GdAg16In15Se16S16 (P2)
functional: r²SCAN+rVV10
remark: the magnetic order is undecided
largest site-resolved magnetic moment: 6.97 μ_B
saturation magnetization: 0.05 T
energy by which FM order is favored over the best competing order: 0.0 meV per magnetic atom

HfGe2 (Pmmn, orthorhombic), (110) facet
functional: DFT (r2SCAN)
surface formation energy: 1.05 J/m²

Th3As5S (C2/m), (001) surface
functional: DFT (r2SCAN)
remark: on (001), O next to Th, H to As
r2SCAN dissociative adsorption energy of H2O (adjacent fragments): -0.74 eV

Li4NiSn4O12 (P21)
functional: DFT (r2SCAN)
shear modulus μ: 64 GPa
modulus of elasticity: 159 GPa